DFT results

V_O with added S near the a-HfO<sub>2</sub>/a-In<sub>3</sub>GaZn<sub>2</sub>O<sub>8</sub> interface, in the amorphous In<sub>3</sub>GaZn<sub>2</sub>O<sub>8</sub>, 0.5 Å away from interface 1
functional: HSE06
remark: one site in one model; one charge is only metastable; the glass itself may hold the carrier; includes a wider rearrangement of the stack; this method missed its lab check
transition level above valence band of amorphous In3GaZn2O8 (+4/+3): 2.80 eV

interstitial H near the interface of amorphous Al2O3 on amorphous In3GaZn2O8, 3.2 Å into the amorphous Al2O3 from interface 1, bonded to 1 O at charge +1, bonded to 3 Al at charge -1
functional: HSE06
remark: one site in one model; one charge is only metastable; this method missed its lab check
transition level above valence band of amorphous In3GaZn2O8 (+1/0): 5.39 eV
transition level below conduction band of amorphous In3GaZn2O8 (+1/0): -3.13 eV
transition level above valence band of amorphous Al2O3 (+1/0): 5.38 eV
transition level below conduction band of amorphous Al2O3 (+1/0): 0.06 eV
transition level above valence band of amorphous In3GaZn2O8 (+1/-1): 3.81 eV
transition level below conduction band of amorphous In3GaZn2O8 (+1/-1): -1.54 eV